{"compound": "HI adsorbed on Si(100)-(2×1), with one OH and one H on each dimer, and every OH on the same side of the row", "system": "coverage 0.85 per nm², reacted: split into I (on Si) and H (on Si), 1 I-H bond opened", "method": "r2SCAN+rVV10", "remark": "not checked against measurements; other products may be lower", "adsorption energy with surface reaction, referenced to the gas-phase molecule (exothermic negative) [eV]": -0.60}